With r2SCAN meta-GGA, we obtain for Ba2In3Sn2 in No. 12 a density of electronic states at εF of 0.35 per eV per atom.

Calculations on tr3-calcium disilicide with r2SCAN meta-GGA yield an interband part of Im ε(ω) at a photon energy of 0.5 eV of 0.00, an interband part of Im ε(ω) at a photon energy of 0.75 eV of 0.48, an interband part of Im ε(ω) at a photon energy of 1 eV of 2.1, an interband part of Im ε(ω) at a photon energy of 1.25 eV of 3.4, an interband part of Im ε(ω) at a photon energy of 1.5 eV of 4.3 and an interband part of Im ε(ω) at a photon energy of 2 eV of 7.4.

Calculations on Ba20Al5Ru7O44 in Pm with r2SCAN meta-GGA yield a saturation magnetisation μ_0M_s of 0.025 T and a spin polarization at EF of -30 %.

With r2SCAN meta-GGA, we obtain for AgScP2O7 in No. 5 a mh* at 23° from [101] of 1.8 m_e and an effective hole mass parallel to b of 3.2 m_e.

Calculations on V2O3F3 in No. 1 with r2SCAN+U yield a band gap pressure coefficient of -11.6 meV/GPa, a calculated hydrostatic deformation potential of the gap (dE_g/dlnV) of 0.26 eV, a calculated volume deformation potential of the minimum direct band gap of 0.17 eV, a relative change in magnetic moment per unit volumetric strain, (dM/M)/(dV/V) of 0.41 and a bulk modulus of elasticity of 22.8 GPa.

With HSE06 hybrid DFT, we obtain for K2NaAsCl6 in No. 148 a calculated electronic band gap of 4.17 eV.

Calculations on ordered ZrTe0.5S1.5 in No. 12 with r2SCAN+rVV10 yield a Pugh's ratio B/G of 1.46, a longitudinal sound velocity of 3.55 km/s, a transverse speed of sound of 2.12 km/s, a Debye velocity of 2.35 km/s, a TD of 238 K and a minimum lattice thermal conductivity of 0.50 W/(m·K).

With r2SCAN+U+rVV10, we obtain for AgCu2PuCl8 in No. 2 an onset of opposite-spin states below the top of the valence band of 0.08 eV and an energy separation between the spin-up and spin-down conduction band minima of 0.19 eV.